Calculated properties

Task: estimate the GGA-PBEsol result for In2Ti5N3 (No. 166).
Answer: shear modulus 106 GPa and elastic modulus (E) 262 GPa

Experimentally, Mo3Si (Pm-3n) has a Young's modulus of 294.2 GPa (293 K).
Task: estimate the GGA-PBEsol result for A15 Mo3Si (Pm-3n).
Answer: shear modulus 139 GPa and elastic modulus (E) 356 GPa

Q: What does r²SCAN give for TcCd8Zn7Si16P32 (No. 5)?
A: The shear modulus is 49 GPa and the elastic modulus (E) is 123 GPa.

Task: estimate the r²SCAN result for FeRh6Al3 (No. 11).
Answer: shear modulus 90 GPa and elastic modulus (E) 237 GPa

Task: estimate the r²SCAN result for ZrNiAs (No. 62).
Answer: shear modulus 77 GPa and elastic modulus (E) 201 GPa

Q: What does r²SCAN+rVV10 give for Ca2MgCu2 (No. 15)?
A: The shear modulus is 19 GPa and the elastic modulus (E) is 50 GPa.

Q: What does r²SCAN give for AgAu4Sn (No. 5)?
A: The shear modulus is 19 GPa and the elastic modulus (E) is 54 GPa.

Q: What does r²SCAN+U give for Mg2VO4 (No. 141)?
A: The shear modulus is 54 GPa and the elastic modulus (E) is 146 GPa.